| formula | space group | method | powder d [pm/V] | largest d with pump and harmonic polarised alike [pm/V] | Miller ratio [pm/V] |
|---|---|---|---|---|---|
| CaGe4O9 | C2 | DFT (r2SCAN) | 0.41 | 0.64 | 0.034 |